WMo2Si6 [C222], neutral Si vacancy (next to 2 Mo, 5 Si and 3 W), 36-atom cell, from the pure elements; r²SCAN; formation energy: 1.31 eV
AgAl3Cu [P3m1], neutral Cu_Ag, vs. pure elements, 30 atoms/cell; r²SCAN; formation energy: -0.59 eV
Al2K2O6Zr [R-3m]; GGA-PBE; ε_∞ (isotropic average): 3.233; long-wavelength index of refraction (isotropic average): 1.798; birefringence (n_e − n_o): -0.044
C15 Co2Ta, Mo_Ta, 25% Mo doping; GGA-PBE; unit-cell edge length a: 6.692 Å; average bond length at the dopant site (16 nearest neighbors): 2.795 Å; relative change in mean atomic volume: -1.240 %
HfO4Zr [P21/c]; r²SCAN (remark: doubtful: it includes the strain energy of another functional's geometry); formation energy from the elements: -3.81 eV/atom
Fe2Ni3Ru(110) surface [P4/mmm], 3.5 Å thick; GGA-PBEsol; surface energy γ: 2.67 J/m2
CdSeSn2Te2(010) surface [P21/m], 8.8 Å thick; GGA-PBE; surface energy γ: 0.12 J/m2
O2Rh(001) surface [P42/mnm], 6.2 Å thick; GGA-PBEsol (remark: doubtful: the gap is so narrow that the bands may be crossed or inverted); calculated band gap: 0.10 eV
Ag(111) surface [Fm-3m], 4.7 Å thick; SCC-DFTB (tight binding); surface energy γ: 1.01 J/m2; vs experiment: Ag (Fm-3m): mean surface energy = 1.13 J/m²
GaIn5Se6, two-dimensional structure; r²SCAN (remark: doubtful); CBM depth below vacuum: 4.21 eV
AlGaInSb3(100) surface [Imm2], 6.6 Å thick; PBE+D3 (remark: doubtful: it includes the strain energy of another functional's geometry); surface energy γ: 0.65 J/m2
pyrite-type RhSe2 [Pa-3], (001) surface, 9.1 Å film; GGA-PBE; surface energy γ: 0.40 J/m2
O6RuSnSr2 [I4/m]; RPBE (remark: doubtful: it includes the strain energy of another functional's geometry); formation energy from the elements: -1.77 eV/atom
CdO4SnZn [Pmc21]; GGA-PBEsol (remark: doubtful); directional harmonic mean hole mass ⟨1/m_h*⟩⁻¹: 1.812 m0
Na4Nb3O12Ta [Im-3m]; DFT-LDA (remark: doubtful); electron band mass: 0.38 m0
GeNa4O6Si [Cm]; GGA-PBEsol (remark: doubtful: it includes the strain energy of another functional's geometry); formation energy from the elements: -2.11 eV/atom